Computed values

We ran DFT-HSE06 on an interstitial B atom (Bᵢ) in zinc blende ZnS (remark: a lower state may be missing; a further charge may be stable; this method missed its lab check) and found that its highest stable defect charge state is 3 e and its lowest charge state that is stable is -1 e. We ran r2SCAN with HSE06 band edges on Ni at the Ge position (Ni(Ge)) in rutile GeO₂ (remark: a further charge may be stable; this method missed its lab check) and found that its highest stable defect charge state is 0.00 e and its lowest charge state that is stable is -2 e.